DFT results

We ran r2SCAN with HSE06 band edges on interstitial K (K_i) in m-zirconium dioxide (remark: further charges may be stable) and found that its zero phonon line (hole capture at charge 0) is 4.47 eV, its relaxation energy (hole capture at charge 0) is 0.59 eV, its mean phonon energy (hole capture at charge 0) is 71 meV, its lower bound on the Huang Rhys factor (hole capture at charge 0) is 8.3, its classical barrier to nonradiative capture (hole capture at charge 0) is 6.42 eV and its emission peak if radiative (hole capture at charge 0) is 3.88 eV.

When the orthorhombic AlInSr2S5 (100) surface (Cmc21) (top layer AlInSr2S5, then AlInSr2S5, from the bulk band edges) is calculated with DFT (r2SCAN), the electron affinity is 3.05 eV.